r2SCAN with independent particles and HSE06's gap, at 589 nm predicts that LiMg2TcN4 (Pmn21) has a birefringence Δn at 589 nm for a photon energy below the direct gap of 0.005 and an index of refraction at λ = 589 nm (if hν is below the direct bandgap) of 2.58.
r2SCAN+rVV10 with independent particles and HSE06's gap, at 589 nm gives Na4P2Se6 (Cmce) a birefringence Δn at 589 nm for a photon energy below the direct gap of 0.167 and an index of refraction at λ = 589 nm (if hν is below the direct bandgap) of 2.43.
r2SCAN+rVV10 with independent particles and HSE06's gap, at 589 nm gives tetragonal SbCl4F (I-4, no. 82) a birefringence Δn at 589 nm for a photon energy below the direct gap of 0.129 and an index of refraction at λ = 589 nm (if hν is below the direct bandgap) of 1.82.
r2SCAN with independent particles and HSE06's gap, at 589 nm gives Ba2MgMoO6 (Fm-3m) a birefringence Δn at 589 nm for a photon energy below the direct gap of 0.000 and an index of refraction at λ = 589 nm (if hν is below the direct bandgap) of 2.29.
r2SCAN+rVV10 with independent particles and HSE06's gap, at 589 nm predicts that tetragonal barium hafnium sulfide Ba3HfS5 (I4/mcm, no. 140) has a birefringence Δn at 589 nm for a photon energy below the direct gap of 0.149 and an index of refraction at λ = 589 nm (if hν is below the direct bandgap) of 2.60.
r2SCAN+rVV10 with independent particles and HSE06's gap, at 589 nm gives Li2BaS2 (I4/mmm) a birefringence Δn at 589 nm for a photon energy below the direct gap of 0.012 and an index of refraction at λ = 589 nm (if hν is below the direct bandgap) of 2.23.
r2SCAN+rVV10 with independent particles and HSE06's gap, at 589 nm predicts that orthorhombic sodium titanium sulfide Na4TiS4 (Pnma, no. 62) has a birefringence Δn at 589 nm for a photon energy below the direct gap of 0.048 and an index of refraction at λ = 589 nm (if hν is below the direct bandgap) of 2.17.
r2SCAN with independent particles and HSE06's gap, at 589 nm gives tetragonal lithium calcium niobium nitride LiCa3NbN4 (I41/a, no. 88) a birefringence Δn at 589 nm for a photon energy below the direct gap of 0.100 and an index of refraction at λ = 589 nm (if hν is below the direct bandgap) of 2.37.
r2SCAN with independent particles and HSE06's gap, at 589 nm predicts that tetragonal CdGeS3 (I-42d, no. 122) has a birefringence Δn at 589 nm for a photon energy below the direct gap of 0.073 and an index of refraction at λ = 589 nm (if hν is below the direct bandgap) of 2.42.
r2SCAN with independent particles and HSE06's gap, at 589 nm gives triclinic Hg3Ge3Si5O17 (P1, no. 1) a birefringence Δn at 589 nm for a photon energy below the direct gap of 0.589 and an index of refraction at λ = 589 nm (if hν is below the direct bandgap) of 2.01.
r2SCAN with independent particles and HSE06's gap, at 589 nm gives orthorhombic mercury cadmium titanium oxide HgCdTi2O6 (Pmn21, no. 31) a birefringence Δn at 589 nm for a photon energy below the direct gap of 0.003 and an index of refraction at λ = 589 nm (if hν is below the direct bandgap) of 2.57.
r2SCAN+rVV10 with independent particles and HSE06's gap, at 589 nm predicts that triclinic Tc4O11F6 (P-1, no. 2) has a birefringence Δn at 589 nm for a photon energy below the direct gap of 0.294 and an index of refraction at λ = 589 nm (if hν is below the direct bandgap) of 2.28.